Simulation summary

1. TlCrF6 (R-3): HSE06 hybrid DFT calculated widest band gap in the vicinity of the Fermi level 3.691 eV, calculated occupied-unoccupied gap 3.691 eV, maximum site-projected spin moment 2.857 Bohr magnetons
2. MoSTe, Sb_Mo defect (8-fold site) in a sheet, 1 in 12: GGA-PBEsol calculated widest band gap in the vicinity of the Fermi level 0.361 eV
3. LiLa2SbO6 (P21/c, No. 14): r2SCAN meta-GGA calculated widest band gap in the vicinity of the Fermi level 4.926 eV, calculated occupied-unoccupied gap 4.926 eV
4. Rb2LiAlH6 (P-3m1), neutral F interstitial, 60-atom cell: DD-r²SCANH calculated widest band gap in the vicinity of the Fermi level 2.632 eV, calculated occupied-unoccupied gap 2.464 eV, net spin magnetisation per cell 1 Bohr magnetons, maximum site-projected spin moment 0.104 Bohr magnetons
5. aluminium telluride (Al2Te3) (Cc, No. 9): r2SCAN meta-GGA calculated widest band gap in the vicinity of the Fermi level 1.899 eV, calculated occupied-unoccupied gap 1.899 eV [experiment: Al2Te3 (hexagonal, P63mc): band gap 2.3 eV]
6. rutile titania (P42/mnm, No. 136): PBEsol+U calculated widest band gap in the vicinity of the Fermi level 2.200 eV, calculated occupied-unoccupied gap 2.200 eV [experiment: band gap 3.0 eV (rutile)]
7. Rb2Cu2HfTe4 (C222, No. 21), Se_Te defect, 1 in 16: HSE06 hybrid DFT calculated widest band gap in the vicinity of the Fermi level 2.116 eV, calculated occupied-unoccupied gap 2.116 eV
8. Mg2Zn3S5 (Imm2, No. 44): DD-RSH-CAM calculated widest band gap in the vicinity of the Fermi level 4.496 eV, calculated occupied-unoccupied gap 4.496 eV
9. LiCaSb (Pnma, No. 62), Mg_Li defect, 1 in 8: HSE06 hybrid DFT (remark: doubtful) calculated widest band gap in the vicinity of the Fermi level 0.928 eV
10. BaVO3Cl (Pnma, No. 62), Se_Cl defect, 1 in 8: DSH calculated widest band gap in the vicinity of the Fermi level 2.983 eV, calculated occupied-unoccupied gap 2.983 eV, net spin magnetisation per cell 1 Bohr magnetons, maximum site-projected spin moment 0.728 Bohr magnetons
11. Na2YTlBr6 (R3, No. 146), V_Br^{0} defect (site 1 of 2), 40-atom cell: DFT-LDA calculated widest band gap in the vicinity of the Fermi level 2.841 eV, calculated occupied-unoccupied gap 0.287 eV
12. tribarium tungstate (Ba3WO6) (C2/m, No. 12), As_O defect (3-fold site), 1 in 24: HSE06 hybrid DFT calculated widest band gap in the vicinity of the Fermi level 1.680 eV, calculated occupied-unoccupied gap 1.680 eV, net spin magnetisation per cell 1 Bohr magnetons, maximum site-projected spin moment 0.514 Bohr magnetons